Simulation summary

CrV2WN4 [P-6m2, #187], P-6m2 chemical order, 18% hetero-pairs | r²SCAN | D(E) averaged from about 0.4 eV below to about 0.4 eV above E_F: 0.518 states/eV per atom